First-principles data

PET-OMat-S (machine-learned potential) gives the (10-11) surface of ZrCr6Ge6 in P6/mmm (3.8 Å film) a specific surface energy of 1.41 J m⁻².

optB88-vdW gives a neutral Se vacancy (site 7 of 7) in Hf4Se7Te in P3m1 (36-atom cell) an electronic density of states near the Fermi level (within about 0.4 eV) of 0.322 states/eV per atom.

PBEsol+D3 gives a neutral Se vacancy (site 1 of 4) in Se in P212121 (32-atom cell, from the pure elements) (remark: doubtful: it includes the strain energy of another functional's geometry) a formation energy of 0.48 eV.

SG4 predicts that Ca2Sc2Sb2P(100) surface in I4/mmm, No. 139 (12.1 Å slab) (remark: doubtful: it includes the strain energy of another functional's geometry) has a specific surface energy of 0.70 J m⁻².

DFT (PBEsol) predicts that AgBSe2(110) surface in I-42d, No. 122 (4.0 Å slab) has an ionization potential (IP) of 5.90 eV.

SOGGA11-X predicts that Cd2Zn3HgS3Se3 in Cm, No. 8 has a 50th-percentile optical transition energy of 8.446 eV.

MACE-MPA-0 (machine-learned potential) gives CuGa2AsSe2 in Cmc2_1, No. 36 (remark: without LO-TO splitting) a highest-frequency Γ mode without LO–TO splitting of 237 cm^-1.

vdW-DF2 gives InGa2BNP3 in P1 a volume per atom of 18.2 A^3/atom.

HSE12s predicts that hafnium indium carbide(11-20) surface in R3m, No. 160 (4.9 Å slab) has an electronic density of states near the Fermi level (within about 0.2 eV) of 0.605 states/eV per atom.

LAK predicts that the (100) surface of Pb3S2Se in Immm (10.5 Å film) has an electron affinity χ of 4.11 eV.

r²SCAN+rVV10 predicts that Mn_Cr in Y2CrMoCSi2 in Cm, No. 8 (substitution level 1/4) has an electronic density of states near the Fermi level (within about 0.4 eV) of 0.395 states/eV per atom, a spin polarisation in the vicinity of the Fermi level of 6.75 %, a net μ_spin per cell of 3.725 μ_B and a maximum site-projected spin moment of 2.309 μ_B.

BEEF-vdW gives a neutral Co-on-Ir antisite in MoIr2Co in Cmcm (32-atom cell, from the pure elements) (remark: doubtful: it includes the strain energy of another functional's geometry) a formation energy of 0.31 eV.

DFT (r2SCAN) gives Fe_Co in cobalt phosphosulfide in Pca2_1, No. 29 (substitution level 1/8) an a-axis length of 5.414 Å, a unit-cell edge length b of 5.436 Å, a lattice constant c of 5.403 Å, a mean dopant-site bond length (CN = 6) of 2.283 Å and a ΔV_atom/V_atom of 0.716 %.

optB88-vdW gives Cd substituting for In in In2Al3P5 in C2 (1 in 6) (remark: doubtful: it includes the strain energy of another functional's geometry) an energy of substitution of 1.14 eV.

rigid-ion Morse (force field) predicts that lithium oxide(001) surface in P4_2/mnm, No. 136 (10.7 Å slab) has a specific surface energy of 1.04 J m⁻².

DFT (r2SCAN) predicts that Mn_Ta (site 1 of 2) in TiTaC2 in R-3m, No. 166 (dopant: Mn, 25%) has an electronic density of states near the Fermi level (within about 0.4 eV) of 0.244 states/eV per atom, a spin polarisation in the vicinity of the Fermi level of -8.94 %, a net μ_spin per cell of 2.435 μ_B and a maximum site-projected spin moment of 2.588 μ_B.

PET-OMAD-S (machine-learned potential) predicts that TaPt2Pd in Pmmn, No. 59 has a B0 of 257 GPa.

SOGGA gives Ni2Cu13(100) surface in P-1, No. 2 (8.1 Å slab) a calculated electronic band gap of 0.00 eV.

DFT (PBEsol) gives v_Co[0] (site 3 of 3) in Hf3FeCo2 in P-3m1, No. 164 (36-site supercell, all Δμ = 0 relative to the elemental phases) a formation energy of 1.24 eV.

optB88-vdW gives As_Si (site 1 of 2) in Ti2Si3 in Fmmm, No. 69 (substitution level 1/18) an electronic density of states near the Fermi level (within about 0.4 eV) of 0.398 states/eV per atom.

DFT (r2SCAN) gives Nb2Ni3Si in P6_3/mmc, No. 194 an electronic density of states near the Fermi level (within about 0.4 eV) of 1.219 states/eV per atom.

DFT (r2SCAN) predicts that the (100) surface of BaIn2Te4 in I422 (16.9 Å film) has an ionization potential (IP) of 5.71 eV.

HISS predicts that Hg substituting for Al (site 1 of 2) in Ta2Ru5Al3 in P-1 (1 in 9) has an electronic density of states near the Fermi level (within about 0.4 eV) of 0.293 states/eV per atom.

DFT (r2SCAN) predicts that Au_Cu (site 2 of 2) in BaSr3Cu2 in C2/m, No. 12 (substitution level 1/12) has an a-axis length of 19.28 Å, a unit-cell edge length b of 4.414 Å, a lattice constant c of 14.02 Å, a mean dopant-site bond length (CN = 2) of 2.674 Å and a ΔV_atom/V_atom of -0.086 %.